When intermetallic CoPt8 in I4/mmm is calculated with DFT (LDA), the magnetic moment is 0.40 μB per atom.